Within r2SCAN+rVV10, NbAu$_2$(10$\bar{1}$0) (P6/mmm) deposited on copper(111) (Fm$\bar{3}$m), lattice match 2 is found to have a work of separation of 3.65 J/m², a shortest distance across of 2.48 Å and a contact potential of -0.728 eV.